Calculated properties

With HSE06, we obtain for zinc substituting for zirconium in baddeleyite (zirconia) (charge state -2) an on-site force constant of Zn along the softest direction of 4.7 eV/Å², a Zn self-force constant in the principal direction of intermediate stiffness of 6.9 eV/Å² and a maximum principal value of the onsite force-constant tensor Φ_ii of the zinc atom of 9.0 eV/Å².

With PBEsol, we obtain for Gd-substituted m-phase HfO2 (P21/c) with a Gd cation fraction of 12.5% and a compensating O-vacancy fraction of 3.12% (0 GPa, Hf28Gd4O62 quasirandom supercell, single configuration) (remark: not checked against measurements) a relative energy (polar Pca2_1 phase = 0) of -30.5 meV per formula unit.

Calculations on the reaction Mo(PhEt)2* → Mo(cyclo[C(CHCH3)CHCHCHCHCH])(PhEt)* + H* on Mo(321) (PhEt: ethylbenzene) with optB88-vdW//rev-vdW-DF2 (remark: the same calculation in rev-vdW-DF2 missed its lab check) yield an E_a from the adsorbed reactant of 0.51 eV and a transition-state energy relative to the gas-phase reactant of -5.02 eV.

Calculations on oxygen–nitrogen-vacancy complex, with oxygen on the boron sublattice, in a free-standing hexagonal BN monolayer with HSE06 (remark: the same atoms are lower as another defect; not checked against measurements) yield a formation energy when neutral (from O2 gas, α-B and N2 gas) of 9.51 eV.

With RPA+rSE@PBEsol//r2SCAN+rVV10, we obtain for (CH3)2AlCl adsorbed on unterminated GaAs(110) (adsorbed as the whole molecule, 0.74 per square nanometre) (remark: not checked against measurements; counts from the monomer, though the vapour can be largely dimers) an E_ads (negative for stable adsorption) of -1.56 eV.

Calculations on the gas-phase reaction ReCl3 → ReCl2 + Cl with ωB97M-V//PBE0-D3(BJ) (remark: a ground state's spin is unsure) yield a ΔH_diss(298 K) of the bond of 316.8 kJ mol⁻¹, a ΔG_rxn at 298 K and 1 bar of 285 kJ mol⁻¹, a ΔG_rxn at 500 K and 1 bar of 263 kJ mol⁻¹ and a ΔG_rxn at 700 K and 1 bar of 241 kJ mol⁻¹.

With PBE0-D3(BJ)//ωB97X-D3(BJ), we obtain for the gas-phase ion-pair formation e⁻ + Cu(NEt2) → Cu⁻ + NEt2⁺ (rearranged) + e⁻ (remark: not checked against measurements) a reaction threshold energy from thermochemistry at 0 K of 5.88 eV.

With r2SCAN, we obtain for a freestanding 0.61-nm-thick (111)-oriented thin film of cobalt disilicide (Fm-3m, #225) (6 atomic layers thick, terminated on each side by Si 0.77 Å above the next Co plane before relaxation, ordered top-side H adsorption at 8.2×10¹⁴ atoms/cm², [10-1] transport at 300 K) (remark: not checked against measurements) a ballistic conductance per unit width at E − E_F = -0.2 eV of 5.93 G₀/nm, a ballistic conductance per unit width at E − E_F = -0.1 eV of 5.20 G₀/nm, a ballistic conductance per unit width at E − E_F = +0.1 eV of 3.87 G₀/nm and a ballistic conductance per unit width at E − E_F = +0.2 eV of 3.81 G₀/nm.

With scalar-relativistic r2SCAN, we obtain for the Se + La system (two neutral atoms in free space) (lowest-lying state found, unrestricted orbitals) a number of spin-up minus spin-down electrons with the atoms 1.3 Å apart of 3, a number of spin-up minus spin-down electrons with the atoms 1.4 Å apart of 3, a number of spin-up minus spin-down electrons with the atoms 1.8 Å apart of 1, a number of spin-up minus spin-down electrons with the atoms 2 Å apart of 1 and a number of spin-up minus spin-down electrons with the atoms 2.2 Å apart of 1.

With ωB97X-D3(BJ), we obtain for gaseous BOF⁻ (doublet, anion of: fluorooxoboron) (remark: the ion is at best metastable) a harmonic wavenumber of normal mode 1 of 3 in order of increasing frequency of 480 1/cm, a harmonic wavenumber of normal mode 2 of 3 in order of increasing frequency of 838 1/cm and a harmonic wavenumber of normal mode 3 of 3 in order of increasing frequency of 1661 1/cm.

Calculations on the complex formed by hafnium substituting for indium and a gallium vacancy in IGZO (P2/m, #10) (Ga and Zn ordered in rows, charge -1, spin 1/2, on the In site with 6 O at a mean 2.19 Å, about C1 symmetry, nucleus: Hf with 7 O at 1.97 to 2.41 Å, part of the defect, 4.5 Å from the atom with the most spin) with DD-PBE0 on HSE06 geometries yield a spin density integrated over the atom's Voronoi cell of 0.000 electrons.

Calculations on the reaction SiH3CH3(g) → SiH2CH3* + H* (dissociative adsorption) at the two atoms of one dimer (bare Si and bare Si) on clean Si(001)-2×1, with one Ga atom just under the site (2.36 nm² cell) with HSE06-D3(BJ)//r2SCAN+rVV10 (remark: not checked against measurements) yield an adsorption energy before reaction, E(adsorbed) − E(separated) of -0.73 eV and an E(product) − E(separated reactants) of -2.40 eV.